Simulation summary

β-Si$_{3}$N$_{4}$ [P6$_{3}$/m], $\mathrm{V_{N}}$-$\mathrm{V_{Si}}$ complex, charge 0, spin 1/2, on the N site with 3 Si at a mean 1.73 Å, about Cs symmetry, nucleus: Si with 4 N at 1.62 to 1.78 Å, 3.39 Å from the atom with the most spin, mean of 2 alike | r²SCAN on HSE06 geometries (remark: the isotropic part lacks core polarization) | Si-29 contact hyperfine constant: 4.89 MHz | ²⁹Si dipolar hyperfine coupling T (A∥ = a$_{iso}$ + 2T): -0.36 MHz
Si–N bond cleavage by aqueous OH⁻ in the silicon nitride cluster model Si(NH$_{2}$)F$_{2}$-N(SiH$_{3}$)$_{2}$, 3 added explicit waters, c(etchant) = 1 mol/L, along the associative path | PBE0-D3(BJ)/SMD//B3LYP-D4 (remark: this method missed its lab check) | G(reactant complex) − G(separated reactants) at 25 °C: 28.6 kJ/mol | Gibbs free energy of the first transition state (Si-O bond formation and H transfer) relative to the separated reactants at 25 °C: 49.9 kJ/mol | ΔG of the first intermediate (adduct) vs. separated reactants at 25 °C: -43.1 kJ/mol | Gibbs free energy of TS2 (2 H transfers) relative to the separated reactants at 25 °C: -11.7 kJ/mol | relative Gibbs energy of the adduct INT2 (25 °C, separated reactants as zero): -12.2 kJ/mol | ΔG(25 °C) for separated reactants → TS3 (H transfer accompanying Si–O formation): 17.2 kJ/mol